Computed values

| formula | symmetry | system | functional | remark | result | experiment |
|---|---|---|---|---|---|---|
| TaMoSSe3 | #156 | As at the S position (As(S)), 1 in 4 | PBE+D3(BJ) | - | electronic density of states near the Fermi level (within about 0.4 eV) 0.392 states/eV per atom | - |
| BeBrCl | #46 | - | PET-OMAD-S+D3(BJ) (machine-learned potential) | - | cell volume per atom 23 Å3/atom | - |
| Ta2SiGe | Imm2 | Bi substituting for Si, 1 in 8 | rev-vdW-DF2 | doubtful: it includes the strain energy of another functional's geometry | ΔE_sub 2.5 eV | - |
| Cd2HgZn2S5 | R3m | - | MACE-MPA-0 (machine-learned potential) | without LO-TO splitting | top zone-centre optical mode 306 cm⁻¹ | - |
| BiSbSeTe2 | #160 | - | RPBE+D3 | without LO-TO splitting | top zone-centre optical mode 163 cm⁻¹ | - |
| Sb2Se2Te | #166 | freestanding sheet, 1 layer | r2SCAN+D4 | - | me* 0.12 m₀ | - |
| TiVO4 | #119 | - | DFT-PBE | - | cell parameter a 3.762 Å; lattice parameter c 9.559 Å; density ρ 3.996 g/cm³; mean NN distance 1.925 Å; smallest interatomic separation 1.917 Å | - |
| Li4Zn4AsP3 | #215 | - | LAK | doubtful: it includes the strain energy of another functional's geometry | E_form -0.6 eV atom⁻¹ | - |
| 2H-molybdenum diselenide | #194 | neutral vacancy on the Mo sublattice (V(Mo)), 24-atom cell | DFT-HSE06 | - | theoretical highest occupied to lowest unoccupied eigenvalue gap 0.206 eV | - |
| ferrous chloride (FeCl2) | #166 | freestanding sheet, 4 layers | rev-vdW-DF2 | - | net magnetic moment μ 1.3 μ_B/atom | - |
| diiridium phosphide (Ir2P) | - | (111) thin film, about 10 Å thick, with Rh for the outermost Ir | DFT-PBE | - | E_vac − EF 4.5 eV | - |
| SnPb2Se2Te | Immm | (100) surface, 6.5 Å film | WC | doubtful | E_vac − EF 4.1 eV | - |
| Mg4ZnO5 | #12 | (100) facet, 12.9 Å film | DFT-r2SCAN | - | EA 3.9 eV | - |
| In3AlGaN5 | #8 | - | DFT (LDA) | doubtful: it includes the strain energy of another functional's geometry | mixing energy relative to In3Ga2N5 and In3Al2N5 in the Cm structure 0.903 meV per atom | - |
| Ga5N2As3 | #8 | neutral He at an interstitial site (He(i)), 30-atom cell, from the pure elements | DFT-r2SCAN | - | defect formation enthalpy ΔHf 1.2 eV | - |
| WMoS2Te2 | #187 | P at the S position (P(S)), 1 in 8 | rVV10 | doubtful | total spin magnetic moment of the cell 0.247 Bohr magnetons; largest atomic spin magnetic moment 0.028 Bohr magnetons | - |
| TiMoS2Se2 | #156 | neutral Se-on-S antisite defect (Se(S)) (next to 3 Ti), 24-atom cell | DFT (LDA) | - | electronic density of states near the Fermi level (within about 0.4 eV) 0.278 states/eV per atom | - |
| AlGaP2 | P-4m2 | - | DFT (LDA) | - | highest phonon frequency at q = 0 for the cell used in the calculation 443.1 cm⁻¹ | - |
| TiIn3O6 | R3 | - | MACE-MPA-0 (machine-learned potential) | - | E_form -2.0 eV atom⁻¹ | - |
| MoSeTe | P-6m2 | - | rev-vdW-DF2 | - | E_form -0.4 eV atom⁻¹ | - |
| GaAlN2 | #160 | Pb at the Ga position (Pb(Ga)), 1 in 7 | MACE-MPA-0 (machine-learned potential) | - | ΔE_sub 3.7 eV | - |
| ScInSe3 | #156 | freestanding sheet, 1 layer | PBE+D3(BJ) | - | E_form -1.0 eV atom⁻¹ | - |
| ScAl3O6 | #146 | neutral vacancy on the Al sublattice (V(Al)) (site 3 of 3), 40-atom cell | DFT-PBE | - | total spin magnetic moment of the cell 3 Bohr magnetons; largest atomic spin magnetic moment 0.265 Bohr magnetons | - |
| InGa2P3 | #8 | under -3.6% of biaxial strain in the (11-20) plane ({110} on the underlying cubic axes) | DFT-PBE | - | cell parameter a 6.677 Å; cell parameter along the b axis 4.097 Å; lattice parameter c 9.479 Å | - |
| Hg3Sn | #12 | - | DFT-PBEsol | - | E_form 0.0 eV atom⁻¹ | - |
| LaLu3N4 | Pm-3m | - | PET-OMat-S+D3(BJ) (machine-learned potential) | - | Hill shear modulus 117.5 GPa; VRH Young's modulus 286.0 GPa; highest phonon frequency at q = 0 for the cell used in the calculation 454.6 cm⁻¹; Poisson's ratio from the Hill-averaged bulk and shear moduli 0.217; vL (polycrystal) 5.612 km/s; transverse elastic wave velocity in the polycrystal 3.375 km/s | - |
| Si4Ge3Sn | P3m1 | neutral Sn vacancy, 32-atom cell, from the pure elements | DFT-PBE | - | defect formation enthalpy ΔHf 1.3 eV | - |
| bcc gold | - | - | DFT-r2SCAN | - | cell parameter a 3.281 Å; density ρ 18.52 g/cm³; mean NN distance 2.841 Å; mean bond length at the Au site for 8-fold coordination 2.841 Å | Au (Fm-3m): density = 19.32 g/cm³ (cast) |
| In3Ga2P3As2 | #44 | (010) facet, 6.1 Å film | DFT (LDA) | doubtful: the gap is so narrow that the bands may be crossed or inverted | theoretical bandgap energy 0.0 eV | - |
| MnFeO3 | #161 | - | DFT-r2SCAN | not the ground state | electronic density of states near the Fermi level (within about 0.4 eV) 0.548 states/eV per atom; spin polarization P close to the Fermi level -32.40 %; largest atomic spin magnetic moment 4.057 Bohr magnetons | - |
| BiSbI6 | #149 | freestanding sheet, 3 layers | HSE06@PBE | - | theoretical direct band gap 2.636 eV | - |
| HZO (HfZrO4) | #115 | neutral Zr self-interstitial (Zr(i)), 24-atom cell | DFT-PBEsol | - | maximum host-atom displacement Δr_max 0.194 Å | - |